ZrN [#194], -1.5% biaxial strain in the (11-20) plane by DFT (r2SCAN) → density of states within about 0.2 eV of the Fermi level 0.247 states/eV per atom, energy relative to the unstrained cell 10.19 meV/atom, mean in-plane stress, positive in tension -9.024 GPa
Nb3Au [#223] by AM05 (remark: doubtful: it includes the strain energy of another functional's geometry) → energy of formation -0.12 eV per atom
MgZnSi2O6 [#146] by rigid-ion Morse (force field) → bulk modulus 194 GPa
CsCl-type IrAl by DFT (r2SCAN) → mean Fermi velocity 5.047 10⁵ m/s, Drude plasma energy (mean over directions) 4.317 eV, resistivity times mean free path, ρλ (mean over directions) 24.48 10⁻¹⁶ Ω m²